{"compound": "vacuum-separated HfO2 (100) slab containing 6 cation planes and constructed from the non-centrosymmetric orthorhombic structure (space group Pca2_1)", "system": "polar axis c, 1×2 cell, bare, doped with 1 Ti for Hf per 51 Å² cell, dopants in the outermost cation layer", "method": "r2SCAN+rVV10", "remark": "not checked against measurements", "solution energy (taking up rutile TiO2 and giving off monoclinic HfO2) [eV per Ti]": -0.668, "change on doping in the vacuum-level step (face near the dopants minus far face) [eV]": 0.82}